Computed values

According to r²SCAN, In3GaPa12N24 (Cm) has a heat of formation of -1.54 eV atom⁻¹.

At the Boltzmann equation in PET-OMat, on a structure that the potential relaxed and DFT didn't level, NaFeO2 (R-3m) (temperature: 300) shows a coherence (tunnelling) conductivity normalised to total κL at room temperature (BTE, MLIP force constants) of 2.16 %, a MLIP-BTE ratio of four-phonon to total scattering for heat-conducting modes at room temperature of 7.3 %, a phonon mean free path at 50% cumulative lattice thermal conductivity at room temperature (BTE, machine-learning potential) of 17.0 nm, a phonon thermal conductivity along a at room temperature from the BTE with MLIP force constants of 13.21 W m⁻¹ K⁻¹, a κph,b (300 K, MLIP + BTE) of 13.21 W m⁻¹ K⁻¹ and a κL,c(300 K) from MLIP + phonon BTE of 6.20 W m⁻¹ K⁻¹.